formula; symmetry; system; functional; remark; result
ordered Hf₀.₆Ti₀.₄S₀.₈Se₁.₂; -; neutral Ti vacancy (next to 4 S and 2 Se) in a sheet, relative to the pure elements, supercell of 30 atoms; HSE06; doubtful: it includes the strain energy of another functional's geometry; energy of formation 6.71 eV
Sn₂Ca; R3̄m, no. 166; -; HSE06; -; "N(E) within ~0.4 eV of EF 0.155 states/eV per atom; modulus of rigidity (Hill average) 24.09 GPa; VRH Young's modulus 60.27 GPa; second-order elastic constant C11 77.59 GPa; second-order elastic constant C12 28.99 GPa; second-order elastic constant C13 25.19 GPa"
layered NbLiO₂; -; Co atom occupying a Li lattice site, 1 out of 8; PBEsol+DMFT; -; "largest local d moment surviving at long times in the paramagnet 1.916 μB; largest equal-time local magnetic moment of any d shell 1.952 μB"
YNbN2; Pnma; -; r2SCAN; -; N(E) within ~0.4 eV of EF 0.257 states/eV per atom